At the DFT (LDA) level, AlGa6PSb6 in #44 (remark: doubtful: the gap is so narrow that the bands may be crossed or inverted) shows a computed band gap of 0.07 eV.

At the DFT-PBEsol level, In2PbSe2Te2 in #119 shows a volume of 29.7 Å³/atom.